Simulation summary

With DFT (PBE), we obtain for Ti3Ta2Nb2N7 [#160] an enthalpy of formation of -1.28 eV per atom.
Calculations on orthorhombic lanthanum tantalate with DFT (PBE) yield an enthalpy of formation of -3.26 eV per atom.
Calculations on ZrRuN2 [#166] with DFT (PBEsol) yield an enthalpy of formation of -0.91 eV per atom.
With DFT (PBE), we obtain for CdHgSTe [#160] (remark: doubtful: it includes the strain energy of another functional's geometry) an enthalpy of formation of -0.30 eV per atom.
Calculations on Ge2Ga2S5 [P-3m1] with PET-MAD-S 1.6 (machine-learned potential) (remark: doubtful: it includes the strain energy of another functional's geometry) yield an enthalpy of formation of -0.46 eV per atom.
Calculations on SrCaZr2O6 [#121] with DFT (PBEsol) yield an enthalpy of formation of -3.38 eV per atom.
Calculations on ZrCuSiAs [#129] with DFT (PBEsol) yield an enthalpy of formation of -0.69 eV per atom.
Calculations on Ti4Nb4C5 [Cm] with DFT (PBE) yield an enthalpy of formation of -0.71 eV per atom.